First-principles data

[LAK] Fe2CrCSn [P4/mmm]: calculated bandgap energy = 0.00 eV
[evGW@r2SCAN] K2CaBr4 [I4/mmm], on the lattice of Rb2CaBr4: calculated bandgap energy = 7.38 eV